Calculated properties

Formula, System, Theory, ⟨Fe–C⟩ [Å], Nearest C–H distance between neighboring molecules [Å], Nearest Cl–H distance between neighboring molecules [Å], Shortest intermolecular carbon–carbon contact distance [Å], Nearest Fe–C distance between neighboring molecules [Å]
solid Fe(C11H11ClSi) (C11H11ClSi has SMILES C[Si](Cl)(c1ccc[cH-]1)c1ccc[cH-]1), "molecular crystal, space group Cc, 2 formula units per primitive cell", rev-vdW-DF2, 2.036, 2.59, 2.72, 3.44, 4.15